DFT results

Q: What does GGA-PBEsol give for the band of the Ga-O stretch of O bonded to Ga and Si (one mode per cell) at the reacting site before the step O-H* + O-SiH2(NEt2)* → (O)2SiH2* + HNEt2 (earlier: SiH2(NEt2)2 binds at O-H and loses NEt2 as HNEt2) on amorphous InGaZnO4 with 6.9 OH per nm² (1.2 nm² cell) (remark: one small patch, and a learned potential made the glass)?
A: The d_avg of the bonds involved in the stretching mode is 1.809 Å.

Q: What does rev-vdW-DF2 give for the band of the Mo-O stretch of O bonded to Ga and Mo (mixed with the Ga-O stretch of O bonded to Ga and Mo; one mode per cell) at the reacting site after the step O-H* + MoO2Cl2 → O-MoO2Cl* + HCl on GaAs(110) slab with a single H adsorbed on every top-layer As and a single OH on every top-layer Ga (cell covering 1.4 square nanometres) (remark: the product may have lower forms)?
A: The d_avg of the bonds involved in the stretching mode is 1.808 Å.

Q: What does GGA-PBEsol give for the band of the antisymmetric P-H stretch of PH2 bonded to Si (one mode per cell) at the reacting site after the step PH3(g) → PH2* + H* (at the two atoms of one dimer (bare Si and bare Si)) on adsorbate-free Si0.75Ge0.25(001)-2×1 (cell covering 2.4 square nanometres) (remark: the product may have lower forms)?
A: The d_avg of the bonds involved in the stretching mode is 1.440 Å.

Q: What does GGA-PBEsol give for the band of the Hf-O stretch of OH bonded to Hf (mixed with the bend of OH bonded to Hf; one mode per cell) at the reacting site before the step O-HfCl(OH)2* + H2O → O-Hf(OH)3* + HCl (earlier: HfCl4 binds at O-H and loses Cl as HCl, then H2O replaces the grafted group's Cl with OH, releasing HCl (twice)) on α-cristobalite SiO2(101) slab bearing 4.9 single silanols (≡Si-OH) per square nanometer of surface (cell covering 1.6 square nanometres)?
A: The d_avg of the bonds involved in the stretching mode is 1.976 Å.

Task: estimate the GGA-PBEsol result for the band of the antisymmetric C-H stretch of CH3 bonded to N (the higher in wavenumber of 2 such; 11 modes per cell) at the reacting site after the step Hf(NMe2)4 → Hf(NMe2)3* + NMe2* on Ge(100)-p(2×2) (clean, buckled dimers) (cell covering 1.3 square nanometres) (remark: another conformer than in r2SCAN+rVV10; the product may have lower forms).
Answer: d_avg of the bonds involved in the stretching mode 1.108 Å

Q: What does rev-vdW-DF2 give for the band of the Si-N stretch of NH2 bonded to Si (2 modes per cell) at the reacting site after the step N-H* + HfCp(NMe2)3 → N-Hf(C5H5)(NMe2)2* + HNMe2 on β-Si3N4(0001) covered with NH2 (6.0 nm⁻²) and NH (6.0 nm⁻²) (cell covering 1.5 square nanometres) (remark: the product may have lower forms)?
A: The d_avg of the bonds involved in the stretching mode is 1.734 Å.

Task: estimate the GGA-PBEsol result for the band of the Si-H stretch of SiH bonded to three Si (3 modes per cell) at the reacting site before the step Si-H* + Hf(NEt2)4 → Si-Hf(NEt2)3* + HNEt2 on Si(100)-(2×1), with one H on each dimer atom (1.2 nm² cell).
Answer: d_avg of the bonds involved in the stretching mode 1.506 Å

Q: What does r²SCAN+rVV10 give for the band of the O-H stretch of OH bonded to two Ir (one mode per cell) at the reacting site before the step OH* → O* + H* (earlier: OH is adsorbed alone) on bare iridium (111) substrate (cell covering 1.0 square nanometres)?
A: The d_avg of the bonds involved in the stretching mode is 0.971 Å and the Cartesian force constant of the bonded pair projected onto the bond axis is 45.8 eV/Å².

Task: estimate the r²SCAN+rVV10 result for the band of the Si-C stretch of CH3 bonded to Si (mixed with the rock of CH3 bonded to Si; the higher in wavenumber of 2 such; one mode per cell) at the reacting site after the step SiMe3* → SiMe2* + Me* (earlier: SiMe3(NMe2) dissociates at its bond to NMe2) on bare ruthenium (0001) substrate (cell covering 1.0 square nanometres) (remark: the product may have lower forms).
Answer: d_avg of the bonds involved in the stretching mode 1.896 Å, Cartesian force constant of the bonded pair projected onto the bond axis 12.1 eV/Å² and proportion of the band due to the named motion 59 %

Task: estimate the GGA-PBEsol result for the band of the C-C stretch of CH3 bonded to C (mixed with the N-C stretch of CH2 bonded to C and N; the lower in wavenumber of 2 such; 2 modes per cell) at the reacting site after the step Si-H* + Hf(NEtMe)4 → Si-Hf(NEtMe)3* + HNEtMe on H:Si0.5Ge0.5(100)-2×1 with both atoms of every dimer singly H-terminated (cell covering 1.2 square nanometres) (remark: one random arrangement of the alloy; the product may have lower forms).
Answer: d_avg of the bonds involved in the stretching mode 1.524 Å

Task: estimate the rev-vdW-DF2 result for the band of the O-H stretch of hydrogen-bonded OH bonded to two Al (the lower in wavenumber of 2 such; one mode per cell) at the reacting site before the step O-H* + HfCl4 → O-HfCl3* + HCl on amorphous Al2O3 with 7.2 OH/nm² (cell covering 1.1 square nanometres) (remark: one small patch, and a learned potential made the glass; other bonds also changed, which the equation doesn't show).
Answer: d_avg of the bonds involved in the stretching mode 0.996 Å

Task: estimate the r²SCAN+rVV10 result for the band of the Mo-C stretch of CH3 bonded to Mo and Si (mixed with the skeletal bend at Si bonded to three C and three Mo; one mode per cell) at the reacting site before the step F* + SiMe3* → SiMe3F (earlier: SiMe3F dissociates at its bond to F) on bare molybdenum (110) substrate (cell covering 1.1 square nanometres).
Answer: d_avg of the bonds involved in the stretching mode 2.627 Å, Cartesian force constant of the bonded pair projected onto the bond axis 1.5 eV/Å² and proportion of the band due to the named motion 37 %

Task: estimate the GGA-PBEsol result for the band of the O-H stretch of OH bonded to Hf and Zr (one mode per cell) at the reacting site after the step O-H* + ZrCl4 → O-ZrCl3* + HCl on hydroxylated monoclinic HfO2(-111) with terminal and bridging OH densities of 2.3 and 2.3 nm⁻² respectively (cell covering 1.3 square nanometres) (remark: the product may have lower forms).
Answer: d_avg of the bonds involved in the stretching mode 0.975 Å

Task: estimate the r²SCAN+rVV10 result for the band of the Hf-O stretch of O bonded to Ga and Hf (mixed with the Ga-O stretch of O bonded to Ga and Hf; one mode per cell) at the reacting site after the step HfCl4 → HfCl3* + Cl* on bare β-Ga2O3(010) (1.4 nm² cell) (remark: other bonds also changed, which the equation doesn't show; the product may have lower forms).
Answer: d_avg of the bonds involved in the stretching mode 1.873 Å, Cartesian force constant of the bonded pair projected onto the bond axis 26.8 eV/Å² and proportion of the band due to the named motion 53 %

Q: What does rev-vdW-DF2 give for the band of the O-H stretch of hydrogen-bonded OH bonded to Hf and Si (one mode per cell) at the reacting site after the step O-H* + HfCl4 → O-HfCl3* + HCl on 4H-SiC(0001) with 1 ML of OH atop the surface Si atoms (cell covering 1.0 square nanometres) (remark: an idealized termination; the product may have lower forms)?
A: The d_avg of the bonds involved in the stretching mode is 0.992 Å.

Q: What does r²SCAN+rVV10 give for the band of the antisymmetric Ga-N stretch of N bonded to three Ga and Mo (the 3rd highest in wavenumber of 3 such; one mode per cell) at the reacting site after the step MoO2Cl2 → MoO2Cl* + Cl* on bare GaN(10-10) (cell covering 1.0 square nanometres) (remark: the product may have lower forms)?
A: The d_avg of the bonds involved in the stretching mode is 2.024 Å and the Cartesian force constant of the bonded pair projected onto the bond axis is 4.5 eV/Å².

Task: estimate the r²SCAN+rVV10 result for the band of the O-H stretch of OH bonded to three La (the higher in wavenumber of 2 such; 3 modes per cell) at the reacting site before the step O-H* + MoO2Cl2 → O-MoO2Cl* + HCl on hydroxylated hexagonal La2O3(0001) surface with 10.0 OH/nm² (cell covering 1.2 square nanometres) (remark: one of several forms of this termination).
Answer: d_avg of the bonds involved in the stretching mode 0.961 Å and Cartesian force constant of the bonded pair projected onto the bond axis 50.4 eV/Å²

Task: estimate the r²SCAN+rVV10 result for the band of the antisymmetric N-H stretch of hydrogen-bonded NH2 bonded to Al (2 modes per cell) at the reacting site after the step N-H* + N-Hf(NH2)3* → (N)2Hf(NH2)2* + NH3 (earlier: HfCl4 binds at N-H and loses Cl as HCl, then NH3 replaces the grafted group's Cl with NH2, releasing HCl (three times)) on AlN(10-10) slab with a single H adsorbed on every top-layer N and a single NH2 on every top-layer Al (cell covering 0.9 square nanometres) (remark: the product may have lower forms).
Answer: d_avg of the bonds involved in the stretching mode 1.013 Å and Cartesian force constant of the bonded pair projected onto the bond axis 41.4 eV/Å²

Q: What does r²SCAN+rVV10 give for the band of the C-H stretch of CH3 bonded to N (the lower in wavenumber of 2 such; 2 modes per cell) at the reacting site after the step SiMe3(NMe2) → SiMe3* + NMe2* on bare tungsten (110) substrate (cell covering 1.1 square nanometres) (remark: the product may have lower forms)?
A: The d_avg of the bonds involved in the stretching mode is 1.103 Å and the Cartesian force constant of the bonded pair projected onto the bond axis is 26.1 eV/Å².

Task: estimate the rev-vdW-DF2 result for the band of the Si-Si stretch of SiH2 bonded to C and Si (mixed with the motion of the slab's own bonds; one mode per cell) at the reacting site after the step SiH3CH3(g) → SiH2CH3* + H* (at the two atoms of one dimer (bare Si and bare Si)) on clean Si0.25Ge0.75(001)-2×1 (2.5 nm² cell) (remark: the product may have lower forms).
Answer: d_avg of the bonds involved in the stretching mode 2.348 Å